compound, symmetry, case, method, remark, result
pair of neutral Si and Mn atoms in vacuum, -, "lowest electronic state found, relative to the separated-atom limit", scalar-relativistic PBE0, not checked against measurements, interatomic potential at 1 Å 60.73 eV; interatomic potential at 1.1 Å 38.04 eV; interatomic potential at 1.2 Å 24.42 eV; interatomic potential at 1.3 Å 15.49 eV; interatomic potential at 1.4 Å 9.655 eV; interatomic potential at 1.5 Å 5.787 eV
the gas-phase dissociative electron attachment e⁻ + Zn(OSiMe3)2 → Zn(OSiMe3) + OSiMe3⁻, -, -, r2SCAN-D4//ωB97X-D3(BJ), not checked against measurements, thermodynamic energy threshold E_thr at 0 K 1.48 eV
reaction Al(iPr-amd)Cl* → AlCl* + iPr-amd* on Al/Co-terminated CoAl(110), -, "iPr-amd: N,N'-diisopropylacetamidinate", harmonic transition-state theory on rev-vdW-DF2, this method missed its lab check on barriers, base-10 logarithm of the per-site reverse rate constant in s⁻¹ at 300 °C and unit coverages 9.0
rutile polymorph of TiO₂, -, "(100) film strained 25% of the way to the lattice of MoO2, space group Pnnm, the ideal rutile cell's axes", r2SCAN+rVV10, "not checked against measurements; from finite fields, so perhaps 2-3% low", electronic contribution to the permittivity along a 6.23; b-axis optical permittivity 6.29; optical-frequency dielectric constant for E ∥ c 7.61
amorphous In-Ga-Zn oxide (In:Ga:Zn = 4:1:1), -, "O atom (bonded to 2 In and 1 Ga; 3.43 Å from the defect) at an O vacancy (charge +2; the missing O was bonded to 2 In and 1 Ga; nearest metals In at 2.1 Å, In at 2.2 Å, Ga at 2.2 Å, In at 3.2 Å and In at 3.9 Å)", DFT-r2SCAN, "not checked against measurements; a learned potential made the glass; without the cell's charged background, about 0.2 eV higher per unit of positive charge; with the core hole its sign may differ", "O 1s binding energy shift in the initial-state approximation, relative to the O mean in the pristine film -0.27 eV; initial-state chemical shift of the O 1s XPS binding energy from the same atom's defect-free value 0.06 eV"
"Si(111), with one H on each top Si atom", -, "O atom (in C5H9O2; bonded to C, and to Si of the surface; accepting an H bond from O) of reacted acetylacetone (enol) (turned into C5H9O2 (with H from the slab, on Si)), coverage 0.87 per nm²", r2SCAN ΔSCF on r2SCAN+rVV10 geometries, other products may be lower, "O 1s core-level binding energy (CLBE, from the surface's pre-adsorption vacuum level, aligned to one measured peak) 536.37 eV"
hydrogenated amorphous silicon carbide (SiC:H) with 42% H (modelled as Si40C44H60), -, "reaction Si-Si + NH3 → Si-NH2 + H-Si of one molecule with one Si-Si bond, at one 2.33 Å bond picked as typical, with the attacked Si bonded to 1 H, 1 C and 2 Si, and the leaving Si to 3 C and 1 Si at angles of 99°, 103° and 114° to the bond", rev-vdW-DF2 on r2SCAN+rVV10 geometries, the same calculation in r2SCAN+rVV10 missed its lab check on reaction energies; the glass is a bond-switching model; other bonds change too, "reaction energy ΔE referenced to the isolated molecule and the bare glass, negative if favorable 1.60 eV"
N₂H₄* + F* → NH₂NH* + HF* over Mo(110) at an F precoverage of 10.7 per nm², -, slab cell with a surface area of 1.12 nm², rev-vdW-DF2, "this method missed its lab check on clean surfaces' barriers; an adsorbed state may be short-lived; the layer has a lower arrangement that the search missed; the layer rearranges into a higher form than its reference, and a lower one may exist", transition-state energy relative to the separately adsorbed products 0.79 eV
4H-SiC, -, "Os-for-Si substitution, Si_h site, net magnetic moment 0 μB when the charge is 0 and 1 μB when it is -1", HSE06 + one-dimensional multiphonon theory, "such values missed their lab check badly, and real capture can be far faster", "direct NMP electron capture cross section, 300 K, charge state 0 7.5e-15 cm²; direct NMP electron capture cross section, 150 K, charge state 0 1.1e-14 cm²; direct NMP electron capture cross section, 450 K, charge state 0 6.2e-15 cm²; direct multiphonon electron capture coefficient at 300 K for the defect in charge state 0 1.5e-07 cm³/s; activation energy of the electron capture cross-section near 300 K, charge state 0 -0.01 eV"
GeSi₃, P4̄m2, "Mo-for-Si substitution, ordered alloy, Wyckoff position 1c coordinated by 4 Si atoms at 2.36 Å on average, in the growth limit that minimizes the defect formation energy, with Mo and Si chemical potentials of -1.41 and 0 eV referenced to the pure elements", r2SCAN with HSE06 band edges, the defect may not keep this charge in a larger cell; not checked against measurements, "E_f(q = -2, EF = E_VBM) 6.27 eV"
AlAs, F-43m, "slip by 1/6[11-2] on (111), in the glide set, under 2% tensile biaxial strain in the plane", PBEsol on r2SCAN geometries, not checked against measurements, "unstable stacking-fault energy, relaxed only along the normal 1200 mJ/m²; generalised stacking fault energy at complete slip, with relaxation restricted to the normal direction 27.3 mJ/m²"
the gas-phase reaction Ge(OtBu)4 + H2S → Ge(OtBu)3(SH) + tBuOH, -, -, PBE0-D3(BJ), not checked against measurements; the barrier from the reactants' complex may be much higher, "enthalpy of activation at 298 K (one step, relative to separated reactants) 90.6 kJ mol⁻¹; entropy of the transition state relative to the separated reactants at 298 K and 1 bar, single step -159 J/(mol K)"
amorphous In-Ga-Zn oxide (In:Ga:Zn = 4:2:3), -, "Zn atom (neighbours O at 1.92, 1.96, 1.99 and 2.02 Å; nearest metal Ga at 3.07 Å; 2.33 Å from the defect) at an O vacancy (charge +1; the missing O was bonded to 1 In, 1 Ga and 1 Zn; nearest metals Ga at 1.9 Å, Zn at 2.3 Å, In at 2.6 Å, Zn at 3.0 Å and In at 3.5 Å)", LAK on r2SCAN geometries, not checked against measurements; a learned potential made the glass; it may ionize in a larger cell; the isotropic part lacks core polarization; this form is never the stable one in HSE06, ⁶⁷Zn isotropic hf coupling -10.6 MHz; zinc-67 principal hyperfine parameter A of smallest magnitude -6.4 MHz; intermediate-magnitude ⁶⁷Zn A-tensor principal component -12.0 MHz; largest-magnitude ⁶⁷Zn A-tensor principal component -13.6 MHz
amorphous Al2O3 on amorphous InGaZnO4, -, O atom (bonded to 3 Al at 1.74 to 1.90 Å; 2.5 Å from the defect's centre; 5.1 Å into the amorphous Al2O3 from the interface) at an O vacancy (charge 0; 5.1 Å into the amorphous Al2O3 from the interface) in a stack, r2SCAN ΔSCF on HSE06 geometries, atoms' shifts narrowly missed their lab check; one small model of the interface, XPS binding-energy shift of O 1s from the same atom's defect-free value 0.06 eV
gas-phase elimination of an atomic fluorine anion from NiF₃⁻ to leave NiF₂, -, -, ωB97M-V//ωB97X-D3(BJ), not checked against measurements, energy change on dissociation at 0 K 3.30 eV
vacancy of Pb paired with a vacancy of O at the 180° domain wall on (100) in tetragonal PbTiO3, -, "epitaxially strained to SrTiO₃ along a and b, q = 0, defect sites (0, 0, 0) and (-0.5, -0.5, 0) in the nonpolar reference cell, 1 complex per 65 Å² of DW, DW constrained to migrate as a flat plane", HSE06 on r2SCAN+rVV10 geometries, not checked against measurements; the defect partly reverses its neighbours; may not be converged with the cell's length, "Ea for the wall step through the defect, easier direction 0.130 eV; energy barrier for the domain wall to step through the defect in the harder direction 0.247 eV; overall DW propagation barrier across the defect site (easier direction) 0.899 eV; highest overall energy barrier for domain-wall motion past the defect in the harder direction 0.901 eV"
amorphous In-Ga-Zn oxide (In:Ga:Zn = 3:1:2), -, "In atom (neighbours O at 2.05, 2.08, 2.14, 2.17 and 2.19 Å; nearest metal In at 3.36 Å; 5.17 Å from the defect) at an O vacancy (charge +1; the missing O was bonded to 1 In, 1 Ga and 2 Zn; nearest metals Ga at 1.8 Å, In at 2.0 Å, Zn at 2.6 Å, Zn at 2.8 Å and Zn at 2.9 Å)", HSE06 on r2SCAN geometries, not checked against measurements; a learned potential made the glass; the structure isn't a minimum in HSE06; this method's Ga and In couplings were 30 to 70% too small in two measured radicals; the isotropic part lacks core polarization; this form is never the stable one in HSE06, isotropic part of the ¹¹⁵In hyperfine tensor 52.7 MHz; weakest principal hyperfine coupling to the indium-115 nucleus 50.0 MHz; intermediate-magnitude principal value of the ¹¹⁵In hyperfine tensor 50.3 MHz; principal ¹¹⁵In hyperfine coupling constant of greatest magnitude 57.9 MHz
the product complex of the gas-phase silylation Co(tmeda)Cl2 + SiH4 → Co(tmeda)(SiH3)Cl + HCl, -, quartet; tmeda: tetramethylethylenediamine, PBE0-D3(BJ)//ωB97X-D3(BJ), not checked against measurements, enthalpy relative to the separated reactants at 298 K 104.2 kJ mol⁻¹
beta-Si₃N₄, -, "Y-for-Si substitution, charge -2, spin 1/2, about Cs symmetry, nucleus: Si with 4 N at 1.62 to 1.76 Å, 3.07 Å from the atom with the most spin, mean of 2 alike", PBEsol on HSE06 geometries, this charge is never the stable one, Voronoi spin population of the atom 0.013 electrons
amorphous In-Ga-Zn oxide (In:Ga:Zn = 1:3:2), -, "O atom (bonded to 1 In, 1 Ga and 2 Zn; 3.34 Å from the defect) at an O vacancy (charge 0; the missing O was bonded to 1 In, 1 Ga and 1 Zn; nearest metals Ga at 1.4 Å, Zn at 1.6 Å, In at 2.4 Å, Ga at 3.1 Å and In at 3.4 Å)", DFT-r2SCAN, such values missed their lab check; a learned potential made the glass, nuclear quadrupole coupling constant C_Q of ¹⁷O -2.54 MHz; quadrupolar asymmetry 0.49
non-crystalline InGaZnO₄, -, "Zn atom (bonded to 5 O; to 4 O without the defect; 2.16 Å from the defect) at interstitial H (charge -1; as a hydroxyl; nearest metals Zn at 2.2 Å, Ga at 2.4 Å, Ga at 2.6 Å, In at 2.7 Å and Ga at 3.1 Å)", LAK on r2SCAN geometries, "such values missed their lab check; a learned potential made the glass; the structure isn't a minimum in HSE06; metals trap two of the electrons, and in HSE06 such forms are almost never as stable as charge +1; includes a lasting rearrangement of the glass", ⁶⁷Zn quadrupolar coupling constant C_Q 22.2 MHz
one Sn atom on free-standing monolayer 1T-SnS2 with one S vacancy in the upper face, -, "where it lands from above, in a periodic sheet of 47 atoms", HSE06+rVV10 on r2SCAN+rVV10 geometries, -, E_HOMO vs. vacuum level on the side with the atom -6.06 eV; E_LUMO vs. vacuum level on the side with the atom -4.76 eV
wurtzite GaN, P63mc, "interstitial Rh, net spin 0 μB at charge +3 and 1 μB at charge +2", DD-r2SCAN, such values missed their lab check, "reorganisation energy λ for q = +3, starting at the q = +2 equilibrium geometry 0.82 eV; S (q = +3, from the q = +2 geometry) 20; effective phonon frequency ħΩ for charge state +3 in the +3/+2 configuration coordinate diagram 37 meV; reorganisation energy λ for q = +2, starting at the q = +3 equilibrium geometry 0.84 eV; S (q = +2, from the q = +3 geometry) 21; effective phonon frequency ħΩ for charge state +2 in the +3/+2 configuration coordinate diagram 36 meV"
bare W(110), -, "O atom (in C2H5O; bonded to C, and to W of the surface) of reacted Si(OEt)4 (split into C6H15O3Si (on W) and C2H5O (on W)), coverage 0.88 per nm²", PBEsol ΔSCF on r2SCAN+rVV10 geometries, not checked against measurements; other products may be lower, "core-level O 1s binding-energy shift (relative to O bonded to C and Si in gaseous Si(OEt)4, after adding the adsorbate-free surface's work function) -1.50 eV"
the gas-phase dissociation ZrMeCl3 → ZrCl3 + CH3, -, -, PBE0-D3(BJ)//ωB97X-D3(BJ), not checked against measurements, D_0 2.95 eV
CCC(CH₂)CO* dissociation into CH₂CCC* and CO* on Ru(101̄5), -, -, RPBE//rev-vdW-DF2, -, forward activation barrier from the adsorbed reactant 0.54 eV
beta-Ga2O3, C2/m, "Br on O's site, in its lowest form at each charge", DFT-r2SCAN, not checked against measurements, "Ω_rel for q = +1 with EF at the valence-band maximum 13.5 Å^3; relaxation volume of the defect with charge +1, electron chemical potential at the CBM 20.7 Å^3; ∂E^f/∂ε_biax, (001) plane, tensile ε > 0, q = +1, EF = VBM -146 meV/%; ∂E_form/∂ε for [100] uniaxial loading with free lateral relaxation, tensile strain positive, charge +1, Fermi energy at the VBM -20 meV/%"
reaction [In(H₂O)₆]³⁺ + C₄H₄O₅²⁻ ⇌ [In(C₄H₄O₅)(H₂O)₃]⁺ + 3 H₂O in aqueous solution, -, "ligand, in any protonation state: L-malate", ωB97M-V/SMD//B3LYP-D4 with no outer waters, this method missed its lab check; the method's mean absolute error on like measurements is 8.1 log units, log K for binding at 25 °C 19.6; standard molar Gibbs energy of reaction at 25 °C -111.8 kJ mol⁻¹
the reaction COH* → OH* + C* on Si-terminated C54-TiSi2(111), -, -, rev-vdW-DF2, not checked against measurements; the surface itself rearranges, reaction energy for separately adsorbed reactants and products -1.57 eV
O vacancy holding two H in amorphous In-Ga-Zn oxide (In:Ga:Zn = 3:1:1), -, "EF at the CBM, chemical potentials referenced to ½O₂ and ½H₂", HSE06 (relaxed in HSE06), a learned potential made the glass; not checked against measurements, site-to-site standard deviation of the formation energy in charge state +2 0.64 eV; site-to-site standard deviation of the formation energy in charge state 0 0.60 eV
Ge–H oxidation in GeH(SiH₃)F–H (SiGe model cluster) by HO₂⁻(aq), -, multistep oxidation in 1 M etchant with 3 extra explicit solvent waters, DLPNO-CCSD(T)/CBS//B3LYP-D4 plus ωB97M-V/SMD solvation, this method missed its lab check; ωB97M-V's barriers for Ge and SiGe are far above those from measured etch rates, "ΔG‡(25 °C, largest rise from reactants or any earlier minimum) 101.7 kJ mol⁻¹; common logarithm of the transition-state theory (TST) rate per bond per second in 1 molar etchant at 25 °C -5.0"
vacancy of Mo beside O on S's site in free-standing monolayer 2H-MoS2, -, -, r2SCAN+rVV10, such values missed their lab check, (1-/2-) charge transition level above the VBM 1.90 eV; (1-/2-) charge transition level below the CBM -0.13 eV; vacuum-aligned ε(-1/-2) -4.26 eV